First-principles data

## CoRu7 in P-6m2, at 300 K
DFT (r2SCAN) results
third- to second-order force ratio F_3/F_2 in percent at classical thermal displacements: 13
100 × τ_4ph⁻¹/τ_total⁻¹ for heat-carrying modes: 13
100 × κ_C/(κ_P + κ_C): 1

## La2Ti3O9 in C2/m, holes
r2SCAN+SOC results
thermoelectric power at 300 K and a carrier density of 1e+18 cm⁻³: 724 μV/K
thermoelectric power at 300 K and a carrier density of 1e+19 cm⁻³: 526 μV/K
thermoelectric power at 300 K and a carrier density of 1e+20 cm⁻³: 327 μV/K
thermoelectric power at 300 K and a carrier density of 1e+21 cm⁻³: 132 μV/K

## monoclinic CuScS2 in C2/m
DFT (r2SCAN) results
band center of the strongest IR absorption: 234 1/cm
integrated molar absorption coefficient of the strongest IR band: 812 km/mol
infrared intensity sum: 2044 km/mol
highest polar longitudinal optical phonon frequency: 376 1/cm

## orthorhombic Y2AlSi2 in Immm
DFT (r2SCAN) results
vibrational Helmholtz energy A_vib at 50 K: 40 meV/atom
vibrational Helmholtz energy A_vib at 100 K: 38 meV/atom
vibrational Helmholtz energy A_vib at 200 K: 24 meV/atom
vibrational Helmholtz energy A_vib at 298 K: 1 meV/atom
vibrational Helmholtz energy A_vib at 600 K: -113 meV/atom
vibrational Helmholtz energy A_vib at 1000 K: -322 meV/atom